{"compound": "tetragonal BeZnGe₂As₄", "space_group": "I4̄2m", "system": "(100) face, slab thickness = 11.1 Å", "method": "HISS", "valence band maximum below the vacuum level [eV]": 4.73}
{"compound": "rhombohedral CaBi₂S₄", "space_group": "R3̄m", "system": "freestanding sheet, 1 layer thick", "method": "vdW-DF2", "valence band maximum below the vacuum level [eV]": 6.98}
{"compound": "orthorhombic CaNi₂O₅", "space_group": "Pmmn", "system": "(100) face, slab thickness = 7.2 Å", "method": "DFT (PBEsol)", "valence band maximum below the vacuum level [eV]": 5.11}
{"compound": "rhombohedral BeCd₂ZnS₄", "space_group": "R3m", "system": "(112̄0) face, slab thickness = 3.8 Å", "method": "hybrid DFT (HSE06)", "valence band maximum below the vacuum level [eV]": 6.94}
{"compound": "orthorhombic ZnSe", "space_group": "Pmmn", "system": "(010) face, slab thickness = 6.1 Å", "experiment": "ZnSe (F-43m): ionisation energy = 6.82 eV (vacuum-cleaved surface)", "method": "DFT (PBEsol)", "valence band maximum below the vacuum level [eV]": 5.72}
{"compound": "Ga₆Te₄SeS", "system": "neutral Te vacancy defect (site 4 of 4) in a sheet, 60-atom host supercell", "method": "r2SCAN+D4", "remark": "doubtful", "valence band maximum below the vacuum level [eV]": 5.60}
{"compound": "La2ScInO6", "space_group": "P21/c", "system": "(010) surface, 5.7 Å film", "method": "DFT (PBEsol)", "valence band maximum below the vacuum level [eV]": 4.99}
{"compound": "monoclinic Hf₂TiS₅Se", "space_group": "Cm", "system": "freestanding sheet, 1 layer thick", "method": "DFT (LDA)", "valence band maximum below the vacuum level [eV]": 6.09}
{"compound": "tetragonal Bi₂O₂BrI", "space_group": "P4mm", "system": "freestanding sheet, 1 layer thick", "method": "HSEsol", "remark": "doubtful", "valence band maximum below the vacuum level [eV]": 7.05}
{"compound": "monoclinic SrCF", "space_group": "C2/m", "system": "(010) face, slab thickness = 4.1 Å", "method": "r2SCAN+rVV10", "valence band maximum below the vacuum level [eV]": 5.05}
{"compound": "monoclinic InGa₂BAs₄", "space_group": "Cm", "system": "(010) face, slab thickness = 7.8 Å", "method": "hybrid DFT (HSE06)", "valence band maximum below the vacuum level [eV]": 5.39}
{"compound": "Rb5H3Cl2", "space_group": "C2/m", "system": "(010) surface, 8.7 Å film", "method": "DFT (r2SCAN)", "remark": "doubtful: the cells may differ in a second way, such as a distortion that only some of them made, so their differences needn't come from the stated change", "valence band maximum below the vacuum level [eV]": 3.71}
{"compound": "tetragonal ZnAl₂Se₄", "space_group": "I4̄2m", "system": "(101) face, slab thickness = 14.6 Å", "method": "r2SCAN+D4", "valence band maximum below the vacuum level [eV]": 6.28}
{"compound": "monoclinic PbGe₂F₆", "space_group": "C2/m", "system": "(010) face, slab thickness = 10.4 Å", "method": "HISS+SOC", "valence band maximum below the vacuum level [eV]": 6.98}
{"compound": "rhombohedral Hg₃ZnSe₂Te₂", "space_group": "R3m", "system": "(112̄0) face, slab thickness = 6.6 Å", "method": "hybrid DFT (HSE06)", "valence band maximum below the vacuum level [eV]": 5.63}
{"compound": "GaAl2N3", "system": "(010) film, about 14 Å thick ({110} on the underlying cubic axes)", "method": "vdW-DF3-opt1", "valence band maximum below the vacuum level [eV]": 6.01}